Simulation summary

At the HSE06+D3(BJ) level, S replacing O near the interface of amorphous Al2O3 on a single MoS2 layer (at a depth of 3.6 Å in amorphous Al2O3 from interface 1, 3-fold coordinated by Al) (remark: one site in one model) shows a net spin moment (charge state +2) of 0.00 μB, a length of the S atom's shortest bond, to O (charge state +2) of 1.794 Å and an intrinsic atomic orbital (IAO) charge of the S atom (charge state +2) of 0.11 e.
At the LC-ωPBE-D3(BJ)/SMD//B3LYP-D4 level, the aqueous Ga(OH)F(H2O)-NHGa(OH)2(H2O) + HF + H3O⁺ reaction (Ga–N cleavage, GaN cluster model) (via initial addition of the incoming ligand to the metal, 1 M etchant as a preformed complex, 3 added explicit waters) (remark: this method missed its lab check; the change with temperature is unreliable; the metal has fewer neighbors than in many solids, so may react far more easily than its film; the metal may hold too few waters; ωB97M-V's barriers on metals are below measured ones; forms with a further bridge, which can be much lower, were left out) shows a log10 of the Eyring rate per bond in s⁻¹ (80 °C, 1 mol/L of preassociated etchant) of 1.1.
At the transition-state theory on rev-vdW-DF2//r²SCAN+rVV10 level, the etch step (*NH)(*O)2SiF + HCl(g) → (*NH)(*O)SiClF + *OH (HCl breaking the Si-O back bond; NH in place of one of the site's O neighbours) on (101) surface of α-cristobalite SiO2 with a single-silanol density of 4.9 nm⁻² (1.63 nm² supercell) (remark: r2SCAN+rVV10 missed its lab check on barriers) shows a log10 of the rate of crossing the barrier in s⁻¹ (from the gas at 1 Torr, per free site, 25 °C) of -18.1, a log10 of the rate of crossing the barrier in s⁻¹ (from the gas at 1 Torr, per free site, 250 °C) of -9.3, a log10 of the rate of crossing the barrier in s⁻¹ (from the gas at 1 Torr, per free site, 600 °C) of -4.6, a log10 of the rate constant of crossing the barrier in s⁻¹ (from the adsorbed state, 25 °C) of -13.2, a log10 of the rate constant of crossing the barrier in s⁻¹ (from the adsorbed state, 250 °C) of -2.3 and a log10 of the rate constant of crossing the barrier in s⁻¹ (from the adsorbed state, 600 °C) of 3.4.
At the harmonic transition-state theory on RPBE//rev-vdW-DF2 level, the fragmentation of surface-bound Al(CH3)2Cl into Al(CH3)Cl and CH3 adsorbates on Al-terminated RuAl(100) after preadsorption of 13.0 × 10¹⁴ F atoms/cm² (1.07 nm² surface supercell) (remark: the barrier may be too high, as the path starts above the reactants' lowest state; the surface itself rearranges; the layer rearranges into a higher form than its reference, and a lower one may exist; any barrier to entering the layer is left out; may be too fast, as any rise to the separated fragments isn't counted) shows a log10 of the reaction probability per collision from the gas (300 °C, if the layer doesn't block it) of -11.4.
According to a collision-limit estimate on CCSD(T)//PBE0-D3(BJ), the gas-phase reaction LaCp3 → LaCp2 + Cp (remark: not checked against measurements; a large T1 diagnostic) has a log10 of an upper bound on the high-pressure rate constant in s⁻¹ (200 °C) of -25.8, a log10 of an upper bound on the high-pressure rate constant in s⁻¹ (300 °C) of -17.5 and a log10 of an upper bound on the high-pressure rate constant in s⁻¹ (400 °C) of -11.7.
According to B3LYP-D4/C-PCM, the first intermediate in the aqueous cleavage of the Si-N bond of Si(NHSiH3)2(NH2)-NHSiH3 (a cluster model of silicon nitride) by H2PO4⁻ (3 further explicit waters, etchant at 1 mol/L, associative path; at this point: adduct) has a Si-N distance (bond to the leaving group) of 1.754 Å, a Si-O distance (new bond) of 1.776 Å and an angle between the new bond and the bond to the leaving group of 95 degrees.
At the hybrid DFT (HSE06) level, a pair made of a substitutional Nb impurity at the Hf site and a substitutional Si impurity at the Hf site in m-hafnium(IV) oxide (charge 0, spin 1/2, about C1 symmetry, nucleus: Hf with 7 O at 2.06 to 2.24 Å, 3.42 Å from the atom with the most spin) (remark: hardly checked against measurements for such a metal; the isotropic part lacks core polarization) shows an isotropic ¹⁷⁷Hf hyperfine coupling a of 19.9 MHz and an axial ¹⁷⁷Hf hyperfine coupling b (A∥ = a + 2b) of -0.43 MHz.
At the r²SCAN on r²SCAN+rVV10 geometries level, I-doped 2H-MoSe2 (P63/mmc) with 2.08% of Se sites substituted (6.7×10²⁰ cm⁻³) (bulk layered host at its undoped r2SCAN+rVV10 lattice constants, regularly spaced neutral dopants, without spin-orbit effects) (remark: the same calculation in HSE06 missed its lab check) shows an optical effective mass (undoped host with as many electrons in rigid bands) of 0.677 m_e and a unscreened plasma energy (undoped host with as many electrons in rigid bands) of 1.17 eV.
According to r²SCAN on HSE06 geometries, a pair made of a substitutional F impurity at the O site and a substitutional W impurity at the Hf site in hafnium zirconate [Pc] (polar orthorhombic phase, Hf and Zr in alternate (001) planes, charge +1, spin 1, on the O site with 2 Hf and 1 Zr at a mean 2.11 Å, about C1 symmetry, nucleus: O with 1 W at 2.06 Å, 1 Hf at 2.15 Å and 2 Zr at 2.18 to 2.29 Å, 2.06 Å from the atom with the most spin) (remark: in a test radical the isotropic part was over 25% off the all-electron value) has an isotropic ¹⁷O hyperfine coupling a of -2.68 MHz and an axial ¹⁷O hyperfine coupling b (A∥ = a + 2b) of -2.51 MHz.
According to LAK on r²SCAN geometries, an O atom (bonded to 1 In, 1 Ga and 1 Zn; 2.68 Å from the defect) at an O vacancy (charge +2; the missing O was bonded to 1 Ga and 3 Zn; nearest metals Zn at 2.0 Å, Zn at 2.5 Å, Zn at 2.8 Å, Zn at 2.8 Å and Ga at 3.0 Å) in amorphous In-Ga-Zn-O (In:Ga:Zn = 1:3:6) (remark: such values missed their lab check; a learned potential made the glass; includes a lasting rearrangement of the glass) has a quadrupole coupling C_Q of ¹⁷O of 6.08 MHz.
According to DFT (r2SCAN), a Ga atom (with a share of the trapped electrons; neighbours O at 1.91, 1.91 and 1.94 Å; nearest metal Ga at 2.49 Å; 2.48 Å from the defect) at an O vacancy holding one H (charge -1; as H on metal; the missing O was bonded to 3 Ga; nearest metals Ga at 1.6 Å, Ga at 1.8 Å, Ga at 2.5 Å, Ga at 3.4 Å and Ga at 3.6 Å) in a-InGaO (In:Ga = 1:5) (remark: a learned potential made the glass; metals trap two of the electrons, and in HSE06 such forms are almost never as stable as charge +1) has a gain of s electrons in the atom's sphere (relative to the same atom without the defect) of 0.10.
According to PBEsol on rescaled r²SCAN geometries, the Zn-H pair (Zn on Cu's site and interstitial H) in Cu [Fm-3m] (108-site supercell, 3.99 Å apart, sharing 1 host neighbour, H beside 6 Cu) (remark: not checked against measurements) has a binding energy (positive if they attract) of -0.001 eV.
At the r²SCAN+rVV10 level, a loss peak (mostly the antisymmetric C-H stretch of CH3 bonded to C) in the infrared difference spectrum (after less before, reacting groups only, field normal to the surface, 20 cm-1 line width) of the step O-H* + O-ZnEt* → (O)2Zn* + C2H6 (earlier: ZnEt2 binds at O-H and loses Et as C2H6) on OH-terminated amorphous InGaZnO4 (6.9 OH nm⁻²) (1.2 nm² supercell) (remark: such values missed their lab check in r2SCAN+rVV10; one small patch, and a learned potential made the glass; the product may have lower forms) shows a harmonic wavenumber of 3053 cm-1.
At the hybrid DFT (HSE06) level, a substitutional Re impurity at the As site in monoclinic diarsenic triselenide (Wyckoff position 4e, coordinated by 3 Se at 2.43 Å on average) (remark: a lower state may be missing; spin-orbit coupling matters here, and is left out; less sure for a partly filled d or f shell; a charge may not be stable) shows a transition level above valence band (+2/+1) of 0.24 eV and a transition level below conduction band (+2/+1) of 1.80 eV.
At the DFT (r2SCAN) level, a substitutional Y impurity at the Zr site in zirconium(IV) carbide [Fm-3m] shows a Bader charge of Y of 1.76 e, a magnetic moment of Y of 0 μB, a relaxation volume of 5.1 Å³ and a shortest Y-C distance of 2.43 Å.
According to PBEsol on HSE06 geometries, Si on Zr's site next to interstitial O in monoclinic ZrO2 [P21/c] (charge +1, spin 1/2, about C1 symmetry, nucleus: Si with 6 O at 1.73 to 1.87 Å, part of the defect, 1.85 Å from the atom with the most spin) (remark: the isotropic part lacks core polarization) has an isotropic ²⁹Si hyperfine coupling a of 16.1 MHz and an axial ²⁹Si hyperfine coupling b (A∥ = a + 2b) of -0.41 MHz.
According to PBEsol ΔSCF on r²SCAN+rVV10 geometries, a surface O atom (bonded to 3 Al; 2.5 Å below the adsorbate-free surface's top heavy atom; one of 2 alike) beside intact adsorbed acetic acid on hydroxylated α-Al2O3(1-102), with 4.1 terminal OH and 4.1 bridging OH per nm² (coverage 0.82 per nm²) (remark: a bond of the surface opens) has a core-level O 1s binding energy (from the vacuum level of the adsorbate-free surface, calibrated to one measured line) of 534.96 eV and a core-level O 1s binding-energy shift (relative to the substrate's own line) of -0.91 eV.
At the DFT (r2SCAN) level, Ni at the coincidence interface of Cu(111) with Ti(0001) (one solute atom per 0.66 nm², matched at 4:3 surface cells, rotated by 30°, Ti strained by -0.6% and -0.6%) (remark: not checked against measurements; an idealized interface, with no sites tried inside the Ti; the conductor would break within itself first) shows a free-surface segregation energy from a substitutional site in bulk Cu (negative if bound) (solute on the Ti fracture surface) of 0.17 eV.
At the DFT (r2SCAN) level, titanium(IV) oxide [P42/mnm] (rutile-type, [001] shear of (010) planes, otherwise stress-free) shows a volume change (at 1.4% shear strain) of 0.0 %.
At the hybrid DFT (HSE06) level, a pair made of O on a lattice site and Sn on a lattice site in diamond (carbon) (charge state +1, total spin 1/2, point group approx. Cs) shows a net spin on all the C atoms of 0.90 electrons, a net spin on all the O atoms of 0.09 electrons and a net spin on all the Sn atoms of 0.01 electrons.
At the DFT (r2SCAN) level, O on Se's site next to Ta on W's site in 2H-WSe2 [P63/mmc] (2H polytype, at the measured lattice, charge -1) shows a Bader charge of Se (mean over 2 atoms 4.2 Å from the defect's centre) of -0.56 e and a Bader charge of W (mean over 2 atoms 4.2 Å from the defect's centre) of 1.07 e.
According to r²SCAN+rVV10//rev-vdW-DF2, the surface reaction Hf(NH)F2_ads → Hf(NH)F_ads + F_ads on HfN(100), Hf/N termination (remark: the same calculation in rev-vdW-DF2 missed its lab check) has an activation barrier from the adsorbed reactant of 0.85 eV.
According to rev-vdW-DF2, CH2CHCH on Ni-terminated δ-Ni2Si(100) (b < a < c setting) with 5.7 SiCl nm⁻² preadsorbed (1.05 nm² surface supercell) (remark: the layer rearranges into a higher form than its reference, and a lower one may exist) has a shortest bond from adsorbate C to surface Si of 1.87 Å, a shortest bond from adsorbate C to surface Ni of 2.03 Å, a C-H bond length within the adsorbate of 1.10 Å and a longest C-C bond length within the adsorbate of 1.48 Å.
According to r²SCAN on r²SCAN+rVV10 geometries, the reaction Al-O + H2 → Al-H + H-O of one molecule with one Al-O bond in Al2SiO5 (amorphous) (one typical bond, r = 1.74 Å, θ(Al–O–Al) = 100°/129° to it, nearest neighbors of attacked Al: 4 O, of leaving O: 3 Al) (remark: barely checked against measurements; a learned potential made the glass; other bonds change too; probably about 0.2 eV too low, to judge by coupled cluster on molecules; the search is unsure in glasses with a metal; the attacked bond doesn't fully break; a higher saddle may lie on the way) has a transition-state energy (relative to the free gas and the empty glass) of 2.66 eV and an activation barrier (from the molecule's lowest state beside the bond) of 1.47 eV.
At the transition-state theory with Eckart tunneling on ωB97M-V//ωB97X-D3(BJ) level, the gas-phase formation of SiHI2OOH and H2 from SiH2I2 and H2O2 by protonolysis (remark: this method missed its lab check on rates) shows a log10 of the rate constant in cm³ molecule⁻¹ s⁻¹ (100 °C, high-pressure limit) of -32.8, a log10 of the rate constant in cm³ molecule⁻¹ s⁻¹ (200 °C, high-pressure limit) of -29.0, a log10 of the rate constant in cm³ molecule⁻¹ s⁻¹ (300 °C, high-pressure limit) of -26.4 and a log10 of the rate constant in cm³ molecule⁻¹ s⁻¹ (400 °C, high-pressure limit) of -24.6.
At the HSE06 on r²SCAN geometries level, Au on an interstitial site at the Frank sessile partial dislocation of interstitial type in elemental silicon [Fd-3m] (Burgers vector 1/3⟨111⟩, line along ⟨110⟩, fault plane (111), core structure: 5/7 ring, with every atom fourfold, one defect per 15.4 Å of line) (remark: not checked against measurements) shows a most stable charge state (at the core, Fermi level at mid-gap) of 1 e, a most stable charge state (in the bulk, Fermi level at mid-gap) of 1 e, a transition level above the bulk valence band (+1/0, at the core) of 0.58 eV and a transition level above the bulk valence band (+1/-1, in the bulk) of 0.95 eV.
At the transition-state theory with Eckart tunneling on r²SCAN-D4//ωB97X-D3(BJ) level, the bimolecular gas-phase exchange SnH3Cl + BH3 → SnH4 + BH2Cl (remark: not checked against measurements; overstated, as the saddle lies below the reactants) shows a log10 of the rate constant in cm³ molecule⁻¹ s⁻¹ (100 °C, high-pressure limit) of -12.2, a log10 of the rate constant in cm³ molecule⁻¹ s⁻¹ (200 °C, high-pressure limit) of -12.3, a log10 of the rate constant in cm³ molecule⁻¹ s⁻¹ (300 °C, high-pressure limit) of -12.3 and a log10 of the rate constant in cm³ molecule⁻¹ s⁻¹ (400 °C, high-pressure limit) of -12.3.
According to DFT (r2SCAN), an In atom (bonded to 6 O; 2.58 Å from the defect) at interstitial H (charge -1; as a hydroxyl; nearest metals Ga at 2.5 Å, In at 2.6 Å, In at 2.6 Å, Ga at 2.6 Å and In at 3.1 Å) in amorphous In-Ga-Zn-O (In:Ga:Zn = 3:1:1) (remark: not checked against measurements; a learned potential made the glass; metals trap two of the electrons, and in HSE06 such forms are almost never as stable as charge +1; without the cell's charged background, about 0.2 eV higher per unit of positive charge; with the core hole its sign may differ) has an initial-state In 1s binding-energy shift (relative to its element's mean in the defect-free film) of -0.13 eV and an initial-state In 1s binding-energy shift (relative to the same atom without the defect) of -0.09 eV.
At the r²SCAN+rVV10 level, the band of the Hf-Si stretch of Si bonded to three Ge and Hf (mixed with the motion of the slab's own bonds; one mode per cell) at the reacting site after the step Si-H* + HfCl4 → Si-HfCl3* + HCl on H-terminated Si0.5Ge0.5(100)-(2×1) (one H per dimer atom) (1.2 nm² supercell) (remark: one random arrangement of the alloy; the product may have lower forms; less sure, as it couples to atoms that were held) shows a harmonic wavenumber of 389 cm-1 and a harmonic wavenumber with D in place of H of 389 cm-1.
According to RPBE//rev-vdW-DF2, RuO4 on H-precovered (12.3 H/nm²) Ru/Si-terminated CsCl-type RuSi(110) (0.97 nm² surface supercell) (remark: the same calculation in rev-vdW-DF2 missed its lab check on clean surfaces; the surface itself rearranges; the layer rearranges into a higher form than its reference, and a lower one may exist; an adsorbed state may be short-lived) has an adsorption energy (negative if bound) of -2.69 eV and a change in adsorption energy from the clean surface (positive if weaker) of 0.46 eV.
At the TASK on r²SCAN geometries level, As-substituted AlN (P63mc, N-site dopant fraction 2.78%, dopant concentration 1.3×10²¹ cm⁻³) (periodic dopants in charge state q = 0, undoped lattice parameters from r2SCAN, w/o SOC) (remark: not checked against measurements; the valence band edge is ill-defined) shows a theoretical mean energy of the impurity band in the gap (above the valence band edge) of 0.84 eV, a theoretical bottom of the impurity band in the gap (above the valence band edge) of 0.53 eV, a theoretical top of the impurity band in the gap (above the valence band edge) of 1.13 eV, a filling of the impurity band in the gap of 100 %, a share on As of the impurity band in the gap of 39 % and a share on As's neighbors of the impurity band in the gap of 13 %.
At the r²SCAN ΔSCF on r²SCAN+rVV10 geometries level, a Cl atom (bonded to Mo, and to Y of the surface; Cl-Mo 2.42 Å, Cl-surface Y 3.08 Å) of intact adsorbed MoO2Cl2 on bare (111) surface of cubic bixbyite Y2O3 (coverage 0.52 × 10¹⁴ cm⁻²) (remark: not checked against measurements; partly dissociated, with a bond stretched by over 18%; at best metastable, as a reacted form is lower) shows a core-level Cl 2p3/2 binding-energy shift (relative to Cl bonded to Mo in gaseous MoO2Cl2) of -2.32 eV, an initial-state part of the Cl 2p3/2 shift (relative to Cl bonded to Mo in gaseous MoO2Cl2) of -1.10 eV and a final-state (screening) part of the Cl 2p3/2 shift (relative to Cl bonded to Mo in gaseous MoO2Cl2) of -1.22 eV.